Computed values

Compound  Symmetry  System  Theory  Absolute Seebeck coefficient S(T = 900 K) at doping level N = 1e+18 cm⁻³ [μV/K]  Absolute Seebeck coefficient S(T = 900 K) at doping level N = 1e+19 cm⁻³ [μV/K]  Absolute Seebeck coefficient S(T = 900 K) at doping level N = 1e+20 cm⁻³ [μV/K]  Absolute Seebeck coefficient S(T = 900 K) at doping level N = 1e+21 cm⁻³ [μV/K]
ZnInGaTeS3  P1  holes  r²SCAN+SOC  745  547  350  162